DFT results

- Fe3Al5 in #123: r²SCAN ΔEf -0.2 eV per atom
- Li2MnSn3O8 in #166: r2SCAN+U magnetic moment per atom 0.0 μ_B/atom
- LaCu3O6 in Imma: r²SCAN ΔEf -1.4 eV per atom
- GaSnSbSe5 in #62: r2SCAN+rVV10 V/N 28 A^3/atom
- Ni3Ga2As in #62, (101) face, spin-unpolarized: GGA-PBEsol surface energy σ 1.5 J/m^2
- Cu3ZnBeO5 in Pmna: r2SCAN+U theoretical density 5.65 g/cm^3, energy relative to the most stable decomposition products 36 meV atom⁻¹
- Al2Hf3N5 in #156: r²SCAN theoretical density 8.36 g/cm^3, energy relative to the most stable decomposition products 494 meV atom⁻¹, cohesion energy 6.33 eV per atom, D(EF) 0.34 per eV per atom
- RuSbTe4 in #11: r2SCAN+rVV10 V/N 28 A^3/atom
- LiBi in Cmcm, no spin: optB86b-vdW ΔEf -0.3 eV per atom
- LiZnIn3Bi4 in P3m1: r2SCAN+rVV10 theoretical density 7.13 g/cm^3, energy relative to the most stable decomposition products 95 meV atom⁻¹, cohesion energy 2.41 eV per atom, D(EF) 0.12 per eV per atom
- BaCrHfO6 in #2, spin-unpolarized: r²SCAN ΔEf -2.9 eV per atom
- Ca3SiSe5 in #11: r²SCAN magnetic moment per atom 0.0 μ_B/atom